First-principles data

Calculations on the (201) facet of orthorhombic CaLaGa$_{3}$S$_{7}$ (space group Cmm2, No. 35) with r2SCAN+rVV10 (remark: may be polar) yield a specific surface energy of 0.68 J/m2.
Calculations on the (001) facet of tetragonal ordered CuIn$_{0.5}$Ga$_{0.5}$S$_{2}$ (space group I$\bar{4}$2m, No. 121) with r2SCAN (remark: may be polar) yield a specific surface energy of 1.30 J/m2.